First-principles data

Compound	Space group	System	Theory	Remark	Result
ordered Ge0.125Si0.875	R-3m	Al_Si defect (next to 6 Si), 1 in 28	GFN1-xTB (tight binding)	-	density of states within about 0.4 eV of the Fermi level 0.689 states/eV per atom
YAgSe2	P-3m1	(11-20) surface, 4.0 Å film	mBEEF	-	ionization energy 5.75 eV
Sc7Hf2	P-31m	H_i^{×} defect, 27-atom cell, Sc-rich	SevenNet-0 (machine-learned potential)	-	formation energy -1.05 eV
Rh4CoNi4(100) slab	I4/mmm	7.6 Å film	PET-OMat-S (machine-learned potential)	-	surface energy 2.24 J/m2
Sc4ZrRh5	P4/mmm	(101) surface, 12.4 Å film	vdW-DF	-	density of states within about 0.2 eV of the Fermi level 0.693 states/eV per atom
SrAl2As2	R-3m	Al_i^{×} defect, 35-atom cell, from the pure elements	HSE	doubtful: it includes the strain energy of another functional's geometry	formation energy 2.49 eV
CdHgZn2Se4	P-42m	V_Hg^{×} defect, 32-atom cell, from the pure elements	HSE	doubtful: it includes the strain energy of another functional's geometry	formation energy 3.11 eV
Sc2MnRh3	Cmmm	-	GGA-PBEsol	-	net magnetic moment 0.73 μB/atom
As2SSe2	R-3m	isolated sheet, 1 layer	PBEsol+D3(BJ)	-	formation energy -0.12 eV/atom
HfAu5(100) slab	C2/m	17.6 Å film	r²SCAN	-	surface energy 1.11 J/m2
LaNiN	P4_2/mmc	-	GGA-PBEsol	-	bulk modulus 138 GPa
NbWS2Te2	Cm	sheet, 2 layers	rVV10	-	density of states within about 0.2 eV of the Fermi level 0.651 states/eV per atom